Simulation summary

Q: What does HSE06 hybrid DFT give for Cs2I6Po in Fm-3m?
A: The computed energy gap is 2.30 eV.